Simulation summary

Q: What does r2SCAN give for Zn3HgSSe2Te (space group Pmm2)?
A: The me* is 0.10 m0.

Q: What does r2SCAN give for KH2I (space group Pmmn)?
A: The me* is 0.45 m0.

Q: What does r2SCAN+D3(BJ) give for Sr2H4SeS3 (space group Cm) (remark: doubtful)?
A: The me* is 0.62 m0.

Q: What does r2SCAN+rVV10 give for InSnGaF6 (space group P3) (remark: doubtful)?
A: The me* is 0.66 m0.

Task: estimate the r2SCAN result for KLiBe2Sb2 (space group P-3m1).
Answer: me* 0.38 m0

Task: estimate the r2SCAN result for ordered Sn0.1Si0.9 (space group Imm2) (remark: doubtful).
Answer: me* 0.27 m0

Task: estimate the HLE17 result for NbCoSi (space group F-43m).
Answer: me* 0.19 m0

Task: estimate the r2SCAN result for Sr4PbTe3Se2 (space group Cm) (remark: doubtful).
Answer: me* 0.20 m0